DFT results

Compound  Theory  Remark  Result  experimental value
Au(001) on a Sr-terminated SrSnO3(010) substrate  r2SCAN+rVV10  this method failed a lab check: a work of adhesion's change between two substrates  work of separation 0.80 J/m²; work of adhesion (at most twice the metal's surface energy) 0.80 J/m²; contact angle 115 degrees  -
tetragonal Nb5Ge3(110) grown on hexagonal MgTe(11-20)  r2SCAN+rVV10  this method failed a lab check: work of separation  work of separation 1.49 J/m²  -
Ru(0001) on a KCl(110) substrate  r2SCAN+rVV10  this method failed a lab check: a work of adhesion's change between two substrates  work of separation 0.54 J/m²; work of adhesion (at most twice the metal's surface energy) 0.54 J/m²; contact angle 147 degrees  -
Ru(0001) on a S-terminated Ti2SC(0001) substrate  r2SCAN+rVV10  -  work of separation 2.65 J/m²; work of adhesion (at most twice the metal's surface energy) 2.65 J/m²; contact angle 101 degrees; spacing 2.11 Å  -
cubic CeO2(111) grown on orthorhombic Cu2MgSiSe4(010)  r2SCAN+rVV10  -  work of separation 0.73 J/m²; shortest distance across 1.94 Å; interface dipole -0.36 eV  -
Pt(111) on B2O3(01−11) (trigonal boria structure)  r2SCAN+rVV10  this method failed a lab check: a work of adhesion's change between two substrates  work of separation 0.40 J/m²; work of adhesion (at most twice the metal's surface energy) 0.40 J/m²; contact angle 144 degrees  -
tetragonal CoPt(100) grown on cubic NiSi2(110)  r2SCAN+rVV10  -  work of separation 4.08 J/m²; shortest distance across 2.49 Å; contact potential 0.03 eV  -
Ga(010) on a zinc blende-structured SiC(110) substrate  r2SCAN+rVV10  this method failed its lab check  work of separation 2.60 J/m²; work of adhesion (at most twice the metal's surface energy) 2.60 J/m²; contact angle 15 degrees  Ga on SiC: work of adhesion 0.35 J/m² (1073 K, liquid metal)
cubic CoSi2(111) grown on cubic PrMg(111)  r2SCAN+rVV10  -  work of separation 3.06 J/m²; shortest distance across 2.62 Å; contact potential 2.70 eV  -
orthorhombic Sc2Te3(001) grown on orthorhombic CsS(011)  r2SCAN+rVV10  -  work of separation 0.45 J/m²; shortest distance across 2.63 Å; interface dipole 2.55 eV  -
cubic LaPd3(111) grown on tetragonal WSi2(110)  r2SCAN+rVV10  -  work of separation 2.92 J/m²; shortest distance across 2.39 Å; contact potential -0.60 eV  -
cubic CoSi2(110) grown on tetragonal TiAl3(112)  r2SCAN+rVV10  -  work of separation 3.28 J/m²; shortest distance across 2.29 Å; contact potential 0.81 eV  -
CoAl(110) on a Ta-terminated TaB2(0001) substrate  r2SCAN+rVV10  -  work of separation 5.04 J/m²; work of adhesion (at most twice the metal's surface energy) 5.04 J/m²; contact angle 27 degrees; spacing 2.11 Å  -
I41/a BaMoO4(101) on Pca21 ZrO2(100)  r2SCAN+rVV10  -  work of separation 0.64 J/m²; shortest distance across 2.20 Å; interface dipole -2.08 eV  -
Ag(111) on HfO2(110) (polar orthorhombic hafnia structure)  r2SCAN+rVV10  this method failed a lab check: a work of adhesion's change between two substrates  work of separation 1.04 J/m²; work of adhesion (at most twice the metal's surface energy) 1.04 J/m²; contact angle 99 degrees  -
hexagonal CrSb(0001) grown on rhombohedral Bi4Se3(0001)  r2SCAN+rVV10  -  work of separation 1.41 J/m²; shortest distance across 2.63 Å; contact potential -1.72 eV  -
cubic TaN(100) grown on tetragonal Mn2Au(001)  r2SCAN+rVV10  -  work of separation 1.76 J/m²; shortest distance across 2.55 Å; contact potential -0.67 eV  -
Ag(111) on a B-terminated NbB2(0001) substrate  r2SCAN+rVV10  -  work of separation 2.36 J/m²; work of adhesion (at most twice the metal's surface energy) 2.36 J/m²; contact angle 25 degrees; spacing 2.23 Å  -
cubic CdS(100) grown on tetragonal SnO(001)  r2SCAN+rVV10  -  work of separation 0.27 J/m²; shortest distance across 3.19 Å; interface dipole 0.76 eV  -
hexagonal WN(0001) grown on hexagonal Cd(0001)  r2SCAN+rVV10  -  work of separation 3.46 J/m²; shortest distance across 2.95 Å; contact potential 1.31 eV  -
rhombohedral LiPb(01-12) grown on tetragonal MoO2(100)  r2SCAN+rVV10  -  work of separation 1.27 J/m²; shortest distance across 1.82 Å; contact potential -2.39 eV  -
cubic BeS(110) grown on monoclinic Nb2O5(100)  r2SCAN+rVV10  -  work of separation 1.23 J/m²; shortest distance across 1.60 Å; interface dipole 0.69 eV  -
P-6c2 BaTiSi3O9(11-20) on Pnnm FeSe2(001)  r2SCAN+rVV10  -  work of separation 0.53 J/m²; shortest distance across 1.93 Å; interface dipole 1.71 eV  -
Fm-3m HoAs(100) on Pnma TaVO5(100)  r2SCAN+rVV10  this method failed a lab check: work of separation  work of separation 0.50 J/m²  -